DFT-r2SCAN run on Sr2LaPd4Sn3 in P-4m2 finished: strontium 4d density of states at the Fermi energy per eV per strontium atom = 0.42, lanthanum 5d density of states at the Fermi energy per eV per lanthanum atom = 0.65, lanthanum 4f density of states at the Fermi energy per eV per lanthanum atom = 0.063, palladium 4d density of states at the Fermi energy per eV per palladium atom = 0.22, tin 5s density of states at the Fermi energy per eV per tin atom = 0.041, tin 5p density of states at the Fermi energy per eV per tin atom = 0.59
DFT-r2SCAN run on CmMnPO in P4/nmm finished: abs(ms) on Cm (SOC) = 6.14 Bohr magnetons, Mn spin moment magnitude (with SOC) = 3.61 Bohr magnetons
r²SCAN shifted to the HSE06 gap run on Cd2UO5 in C2/c finished: refractive index nc at 589 nm = 2.00, refractive index along the b axis at 589 nm = 2.12, n(589 nm) for E ⊥ bc = 2.13
r²SCAN+rVV10 run on C14H12F2N6O2S in P-1 finished: hole effective mass mh* at 4° from [100] = 5.4 m0, effective hole mass along a direction 7 degrees from the crystallographic b axis = 41 m0
r²SCAN with spin–orbit coupling run on Rb2LiAlBr6 in P-3m1 finished: r²SCAN energy gap with spin-orbit interaction = 3.77 eV
DFT-r2SCAN run on Y2Ni3PtGa4 in P-4m2 finished: ρλ figure of merit along the worst transport axis = 25.8 ×10⁻¹⁶ Ω m²
DFT-r2SCAN run on Pt2AuGe4 in C2/m finished: spectral width of the hyperbolic regime = 0.00 eV, average interband contribution to Im(ε) in the 800–2500 nm range = 44
DFT-r2SCAN run on Ti3CS in Cmcm finished: B0 = 174 GPa
r²SCAN with spin–orbit coupling run on Tl2Sc2SnS6 in C2/m finished: spin-orbit-induced spin splitting in the valence band = 0.00 meV, linear-in-k valence-band spin-splitting parameter = 0.00 eV Å, spin splitting ΔCB = 0.00 meV, spin-splitting parameter α of the conduction band = 0.00 eV Å
DFT-r2SCAN run on VIr4Ga3 in I4/mmm finished: local magnetic moment on V = 0.20 Bohr magnetons
r²SCAN+rVV10 run on RbNaTl2Br8 in I-4 finished: Bader partial charge averaged over Rb sites = 0.84 e, Bader partial charge averaged over Na sites = 0.90 e, Bader partial charge averaged over Tl sites = 1.12 e, Bader partial charge averaged over Br sites = -0.50 e
DFT-r2SCAN run on La6PdIn3 in P2_1/m finished: Drude plasma frequency = 1.52 eV, r.m.s. Fermi speed = 1.74 ×10⁵ m/s, ρ·λ = 40.7 ×10⁻¹⁶ Ω m², lowest Drude plasma frequency = 1.41 eV, largest intraband plasma frequency = 1.63 eV, resistivity–mean free path product along the best axis = 35.4 ×10⁻¹⁶ Ω m²
DFT-r2SCAN run on full-Heusler Pd2TiSn finished: average QTAIM atomic volume of Pd = 18.9 Å3, average QTAIM atomic volume of Ti = 10.4 Å3, average QTAIM atomic volume of Sn = 17.9 Å3
DFT-r2SCAN run on Pd5As in C2/m finished: absorption cross section per particle volume (C_abs/V) for a small sphere immersed in water, 400 to 700 nm = 18 μm²/μm³, absorption cross section per particle volume (C_abs/V) for a small sphere immersed in water, 700 to 1350 nm = 4.0 μm²/μm³
r²SCAN+rVV10 run on C8H2Cl2N2O2 in Pnma finished: m*_DOS (electrons) = 2.2 m0, effective density of states in the conduction band at room temperature = 8e+19 cm^-3, splitting between the lowest and second-lowest conduction bands = 0.00 eV, effective hole mass = 7.0 m0, effective hole mass for density of states calculations = 6.1 m0, 300 K effective density of valence-band states NV = 3.8e+20 cm^-3
DFT-r2SCAN run on NbW8 in I4/mmm finished: nearest-neighbour W–W distance = 2.71 angstrom, minimum Nb–W interatomic distance = 2.78 angstrom
r²SCAN+U run on SrZnCo2F8 in P2/m finished: Vzz(Sr) = 7.16 ×10²¹ V/m², asymmetry parameter η of the Sr EFG tensor = 0.38, absolute value of eQV_zz/h at the strontium nucleus = 52.8 MHz, highest Sr NQR frequency = 8.70 MHz, Vzz(Zn) = 2.70 ×10²¹ V/m², asymmetry parameter η of the Zn EFG tensor = 0.49
DFT-r2SCAN run on Y6AgS4 in Cmcm finished: number of electrons in occupied 4d states per Ag atom = 9.7, Ag 4d-band center vs. EF (occupied states) = -5.14 eV, number of electrons in occupied 4d states per Y atom = 2.1, Y 4d-band center vs. EF (occupied states) = -2.93 eV, number of electrons in occupied 3p states per S atom = 4.6, S 3p-band center vs. EF (occupied states) = -5.40 eV
r²SCAN+rVV10 run on Rb2CaCuCl5 in Cmc2_1 finished: hole effective mass along [100] = 1.4 m0, c-axis hole effective mass = 6.4 m0
DFT-r2SCAN run on Sc3Ru3AsP2 in P-62m finished: C11 = 323 GPa, C12 = 106 GPa, C13 = 120 GPa, C33 = 298 GPa, C44 = 97.2 GPa
DFT-r2SCAN run on ScZr5Ni6 in Immm finished: DOS at EF = 0.85 per eV per atom
DFT-r2SCAN run on NaGdCu6O8 in Pm-3 finished: V/N = 10.7 Å³ per atom
r²SCAN+rVV10 run on Cs4PdP2S8 in P-1 finished: V/N = 29.9 Å³ per atom
r²SCAN+U run on CrRhSnO6 in P42nm finished: DOS at the Fermi level (SOC included) = 0.06 per eV per atom